Simulation summary

With LAK on r2SCAN geometries, we obtain for an O atom (bonded to 3 Ga; 2.45 Å from the defect) at an O vacancy (charge 0; the missing O was bonded to 3 Ga; nearest metals Ga at 1.4 Å, Ga at 1.7 Å, Ga at 2.5 Å, Ga at 3.3 Å and Ga at 3.4 Å) in amorphous Ga2O3 (remark: such values missed their lab check; a learned potential made the glass) a nuclear quadrupole coupling constant C_Q of ¹⁷O of 5.91 MHz.
Calculations on an O atom (bonded to 3 Ga at 1.85 to 1.91 Å) in amorphous Ga-Zn oxide (Ga:Zn = 5:1) (defect-free, quenched sample 4) with LAK on r2SCAN geometries (remark: such values missed their lab check; a learned potential made the glass) yield a nuclear quadrupole coupling constant C_Q of ¹⁷O of 5.13 MHz.